At the r2SCAN+rVV10 level, 75.6SiO2-11.1B2O3-13.3ZrO2 glass (mol%) (remark: a learned potential made the glass) shows a ρ of 2.416 g cm⁻³, a Young's modulus E of 52.730 GPa, an average cation coordination number of 3.936, an average bond length of 1.646 Å and a formation energy per atom (E_form) of -2.953 eV per atom.